DFT results

Q: What does DFT (r2SCAN) give for tetragonal BaCuGe3 (barium copper germanide) (I4mm)?
A: The atomic volume is 21 Å³ per atom.

Q: What does DFT (PBEsol) give for cubic Ag3NbSe4 (silver niobium selenide) (P-43m)?
A: The second-order elastic constant C44 is 8.50 GPa, the Poisson's ratio from the Hill-averaged bulk and shear moduli is 0.293, the speed of sound (longitudinal, polycrystalline) is 2.822 km s⁻¹, the transverse elastic wave velocity in the polycrystal is 1.527 km s⁻¹ and the Debye temperature Θ_D from the average sound velocity is 166.8 K.

Task: estimate the N12 result for trigonal Pb2CdS2Se (P3m1) (remark: doubtful).
Answer: m_e* 0.18 m₀

Q: What does optB88-vdW give for trigonal Pt-Pd compound PtPd2 (P-3m1)?
A: The lowest optical-branch frequency at the BZ center (negative for an imaginary mode) is 72.57 1/cm.

Q: What does AM05 give for tetragonal Au-Ag-Zn compound Au2AgZn (P4/mmm) (P = 6 GPa)?
A: The atomic volume is 15 Å³ per atom.

Q: What does hybrid DFT (HSE06) give for rhombohedral ScHfP2 (scandium hafnium phosphide) (R-3m)?
A: The theoretical E_gap is 0.0 eV.

Task: estimate the PBEsol on HSE06 bands + spin-orbit coupling result for InAlPAs (R3m) (at 1 GPa).
Answer: directionally averaged electron mobility at 300 K 421.7 cm² V⁻¹ s⁻¹, basal-plane component of the electron mobility tensor at 300 K 366.9 cm² V⁻¹ s⁻¹, μ_e along c at 300 K 531.2 cm² V⁻¹ s⁻¹, isotropically averaged hole mobility (T = 300 K) 195.3 cm² V⁻¹ s⁻¹, basal-plane μ_p at 300 K 244.0 cm² V⁻¹ s⁻¹ and hole mobility parallel to c at T = 300 K 97.87 cm² V⁻¹ s⁻¹

Task: estimate the HISS result for monoclinic HfMo2O8 (C2/c).
Answer: theoretical E_g^dir 5.363 eV

Q: What does DFT (r2SCAN) give for hexagonal Sc3CoAl3Ge2 (scandium cobalt aluminum germanide) (P-62m)?
A: The lowest optical-branch frequency at the BZ center (negative for an imaginary mode) is 173.2 1/cm.

Q: What does B3LYP give for rhombohedral HgBe3S3Se (R3m)?
A: The bulk modulus is 72 GPa.

Q: What does DFT (PBEsol) give for Hg6S5Se (Pmm2)?
A: The bulk modulus is 59 GPa.

Q: What does DFT (LDA) give for LiYPtSi (F-43m)?
A: The bulk modulus is 123 GPa.